Computed values

At the r2SCAN level, Cd5Hg2SeTe6 (Imm2, No. 44) (+1% biaxial strain parallel to (001)) shows a longest distance from Te to its first shell of neighbours of 2.856 Å and a strain normal to the (001) plane of -1.400 %.
At the LDA level, Zn3CTe (Pmmm) (at 8 GPa) shows a longest distance from Te to its first shell of neighbours of 2.628 Å and a change in volume of -7.141 %.
At the PBEsol level, Pb2Sn4Se3Te3 (P2/m) (-3.6% biaxial strain in the (001) plane) shows a longest distance from Te to its first shell of neighbours of 3.165 Å and a strain normal to the (001) plane of 4.027 %.
At the PBE+D3(BJ) level, Pt3TeSe5 (Cm, No. 8) (+0.8% biaxial strain parallel to (010)) shows a longest distance from Te to its first shell of neighbours of 2.660 Å and a strain normal to the (010) plane of -0.447 %.